DFT results

Formula & Space group & Functional & Remark & ω$_{max}$(Γ) [cm⁻¹] \\
\hline
orthorhombic BrI$_2$K$_3$ & Imm2 & DFT (PBEsol) & without LO-TO splitting & 120 \\